First-principles data

With DFT-PBE, we obtain for CdCr2S4 thiospinel (nonmagnetic calculation) (remark: doubtful: it includes the strain energy of another functional's geometry) a ΔE vs. ferromagnetic start of 1362 meV per Cr atom.
With DFT-PBE, we obtain for Cr2F5 [C2/c, monoclinic] (nonmagnetic calculation) a ΔE vs. ferromagnetic start of 1933 meV per Cr atom.
Calculations on CaCr4S8 [R-3m, rhombohedral] (opposite spins on successive (10-10) layers) with DFT-r2SCAN (remark: doubtful: it includes the strain energy of another functional's geometry) yield a ΔE vs. ferromagnetic start of 55.10 meV per Cr atom.
Calculations on RbYCr2O6 [P4/mmm, tetragonal] (nonmagnetic calculation) with DFT-r2SCAN (remark: doubtful: it includes the strain energy of another functional's geometry) yield a ΔE vs. ferromagnetic start of 841.5 meV per Cr atom.